First-principles data

| Compound | Space group | Theory | Electron effective mass [electron masses] |
|---|---|---|---|
| PdHf2S6 | P-1 | r2SCAN+D3(BJ) | 0.60 |